Calculated properties

O2* → 2 O* on Me-amd-precovered Rh(111) (2.5 Me-amd nm⁻²), 1.57 nm² cell, Me-amd: N,N'-dimethylacetamidinate; optB88-vdW//rev-vdW-DF2 (remark: the same calculation in rev-vdW-DF2 missed its lab check on clean surfaces' barriers; any barrier to entering the layer is left out); energy of the transition state relative to the gas-phase reactant: -2.01 eV
the reaction MoO2Br2* → MoO2Br* + Br* on Mo(321) precovered with 12.6 NH per nm², 1.11 nm² cell; RPBE//rev-vdW-DF2; energy of the transition state relative to the gas-phase reactant: -1.90 eV
the reaction CH3OH* → CH3O* + H* on Ru(0001) precovered with 5.9 O per nm², 1.02 nm² cell; RPBE//rev-vdW-DF2 (remark: any barrier to entering the layer is left out); energy of the transition state relative to the gas-phase reactant: 0.83 eV
the reaction RuH2(PF3)4* → RuH(PF3)4* + H* on Al/Ru-terminated RuAl(110); RPBE//rev-vdW-DF2 (remark: an earlier saddle may be higher; further bonds break past the saddle); energy of the transition state relative to the gas-phase reactant: 0.50 eV
the reaction AlH3(N(CH3)3)* → AlH3* + N(CH3)3* on Pt(111); RPBE//rev-vdW-DF2 (remark: the path may rise further; it probably has a faster way to split; only an estimate, as no saddle converged; further bonds break past the saddle); energy of the transition state relative to the gas-phase reactant: 0.69 eV
the reaction SiHCl3* → SiHCl2* + Cl* on Si-terminated tetragonal WSi2(112) precovered with 8.0 Cl per nm², 1.24 nm² cell; r2SCAN+rVV10//rev-vdW-DF2 (remark: the same calculation in rev-vdW-DF2 missed its lab check on clean surfaces' barriers; the layer has a lower arrangement that the search missed; the surface itself rearranges; counts from the reactant's rearranged layer; the top may be too high, as its layer is in a higher form than the reactant's; may include a further rebuilding of the surface); energy of the transition state relative to the gas-phase reactant: 3.57 eV; energy of the transition state less that on the clean surface, both relative to the gas: 3.36 eV
the reaction Si2H6* → SiH3SiH2* + H* on Ni-terminated δ-Ni2Si(100) (axes b < a < c) precovered with 2.9 CH2CHCH2 per nm², 1.05 nm² cell; rev-vdW-DF2 (remark: this method missed its lab check on clean surfaces' barriers; the layer rearranges into a higher form than its reference, and a lower one may exist); energy of the transition state relative to the gas-phase reactant: -1.75 eV; energy of the transition state less that on the clean surface, both relative to the gas: 1.23 eV
reaction SiH3N(CH3)2* → N(CH3)2* + SiH3* on Co/Si-terminated CoSi(100) precovered with 3.2 Me-amd per nm², 1.56 nm² cell, Me-amd: N,N'-dimethylacetamidinate; RPBE//rev-vdW-DF2 (remark: the layer has a lower arrangement that the search missed; only an estimate, as no saddle converged); energy of the transition state relative to the gas-phase reactant: 2.65 eV
reaction Ti(N(CH3)2)2Cl2* → Ti(N(CH3)2)Cl2* + N(CH3)2* on Al-terminated Al3Ti(110) precovered with 17.1 H per nm², periodic surface cell of 1.4 square nanometres; RPBE//rev-vdW-DF2 (remark: the layer rearranges into a higher form than its reference, and a lower one may exist; the search may have missed a lower arrangement of the layer); energy of the transition state relative to the gas-phase reactant: 1.02 eV; energy of the transition state less that on the clean surface, both relative to the gas: 0.66 eV
the reaction Si2Cl6* → SiCl2SiCl3* + Cl* on Si-terminated PtSi(011) (axes b < a < c) precovered with 17.7 Pt per nm², 1.58 nm² cell; RPBE//rev-vdW-DF2; energy of the transition state relative to the gas-phase reactant: 0.92 eV
reaction Ir(EtCp)(cod)* → Ir(EtCp)* + cod* on Ir(111) precovered with 1.2 (EtCp) per nm², 1.61 nm² cell, cod: 1,5-cyclooctadiene; RPBE//rev-vdW-DF2 (remark: a lower path, on which other bonds change too, may exist; DFT didn't follow the whole path); energy of the transition state relative to the gas-phase reactant: 3.29 eV
SiH2I–I bond-breaking step SiH2I2* → SiH2I* + I* on Si-terminated CoSi2(111) with 1.8 PF3 nm⁻² preadsorbed, periodic surface cell of 1.12 square nanometres; r2SCAN+rVV10//rev-vdW-DF2 (remark: the same calculation in rev-vdW-DF2 missed its lab check on clean surfaces' barriers; any barrier to entering the layer is left out); energy of the transition state relative to the gas-phase reactant: -0.06 eV
reaction Ni(dmap)2* → Ni(CH3N(CH3)CH2C(CH3)O)(dmap)* + H* on Al/Ni-terminated NiAl(110) precovered with 4.9 Al(CH3) per nm², 1.64 nm² cell, dmap: 1-dimethylamino-2-propoxide; r2SCAN+rVV10//rev-vdW-DF2 (remark: the same calculation in rev-vdW-DF2 missed its lab check on clean surfaces' barriers; the barrier may be too high, as the path starts above the reactants' lowest state; any barrier to entering the layer is left out); energy of the transition state relative to the gas-phase reactant: -0.14 eV
the reaction AlCl3* → AlCl2* + Cl* on Al/Rh-terminated RhAl(110) precovered with 15.8 Rh per nm², 1.01 nm² cell; rev-vdW-DF2 (remark: this method missed its lab check on clean surfaces' barriers); energy of the transition state relative to the gas-phase reactant: -2.31 eV
the reaction CO2* → CO* + O* on Si-terminated tetragonal MoSi2(112) precovered with 9.7 CO per nm², 1.24 nm² cell; rev-vdW-DF2 (remark: this method missed its lab check on clean surfaces' barriers; the layer has a lower arrangement that the search missed; the surface itself rearranges; the layer rearranges into a higher form than its reference, and a lower one may exist; may include a further rebuilding of the surface; the top lies below the separated reactants or products); energy of the transition state relative to the gas-phase reactant: 0.17 eV; energy of the transition state less that on the clean surface, both relative to the gas: 0.32 eV
reaction Ni(iPr-dad)2* → Ni(iPr-dad)* + iPr-dad* on Ni/Si-terminated NiSi(111) precovered with 3.9 Cl per nm², 1.54 nm² cell, iPr-dad: 1,4-diisopropyl-1,4-diazabutadiene; r2SCAN+rVV10//rev-vdW-DF2 (remark: the same calculation in rev-vdW-DF2 missed its lab check on clean surfaces' barriers; the search may have missed a lower arrangement of the layer); energy of the transition state relative to the gas-phase reactant: 0.07 eV